{"compound": "Si_i near the SiO2/Si3N4 interface", "system": "6.6 Å into amorphous Si3N4 from interface 2, bonded to 4 N at charge +4 and to 1 H + 2 N + 1 Si at charge -2", "method": "r²SCAN", "remark": "one site in one model; includes a wider rearrangement of the stack; the defect moves or rebonds away from this site; not converged with the cell's size; its depth differs with its charge; the same calculation in HSE06 missed its lab check", "transition level above valence band of amorphous Si3N4 (0/-2) [eV]": 2.54}